DFT results

| crystal | space group | experiment | method | gap slope with pressure [meV/GPa] | calculated gap slope with log volume [eV] | calculated least direct gap slope with log volume [eV] | hydrostatic bulk modulus [GPa] |
|---|---|---|---|---|---|---|---|
| CdO | P63/mmc | CdO (monteponite, Fm-3m): bulk modulus = 148 GPa (298 K, isothermal, K' fixed at 4) | r²SCAN | 6.6 | -0.79 | -0.84 | 120 |